rev-vdW-DF2 predicts that Ti(CH2)(CH3)* on Si-terminated C54-TiSi2(111) (remark: this method missed its lab check) has a formation energy relative to Ti(s), CH4(g) and H2(g) of 0.77 eV.

r²SCAN+rVV10 gives SnS-structured monolayer SnTe (-4% equibiaxial strain, relaxation seeded with a polar structure) (remark: not checked against measurements; it has no polar well) a valence band maximum relative to the vacuum above (at 0.83 of the way from Γ to X) of -3.535 eV and a conduction band minimum relative to the vacuum above (at 0.11 of the way from Y to S) of -3.207 eV.